r2SCAN molecular dynamics run on Si (No. 227), Si recoil, bonded to 4 Si, 144-atom cell at 0 K, kicked along [-0.04 -0.73 1], 35° from pointing at a bonded neighbour, on a line that passes 0.6 Å from the Si atom 3.8 Å ahead finished: maximum PKA displacement at a recoil energy of 6.91 eV = 1.63 angstrom, maximum PKA displacement at a recoil energy of 8.29 eV = 2.05 angstrom, maximum PKA displacement at a recoil energy of 9.95 eV = 2.47 angstrom, maximum PKA displacement at a recoil energy of 11.9 eV = 2.80 angstrom, maximum PKA displacement at a recoil energy of 14.3 eV = 3.09 angstrom, maximum PKA displacement at a recoil energy of 17.2 eV = 3.40 angstrom
r2SCAN molecular dynamics run on aluminum oxide Al2O3, Al recoil, corundum structure, bonded to 6 O, 190-atom cell at 0 K, kicked along [1 -0.1 -0.9 0.02], 42° from pointing at a bonded neighbour, on a line that passes 0.5 Å from the Al atom 2.8 Å ahead finished: maximum PKA displacement at a recoil energy of 11.9 eV = 1.01 angstrom, maximum PKA displacement at a recoil energy of 17.2 eV = 1.30 angstrom, maximum PKA displacement at a recoil energy of 20.6 eV = 1.39 angstrom, maximum PKA displacement at a recoil energy of 24.8 eV = 1.51 angstrom, maximum PKA displacement at a recoil energy of 29.7 eV = 1.64 angstrom, maximum PKA displacement at a recoil energy of 35.7 eV = 1.77 angstrom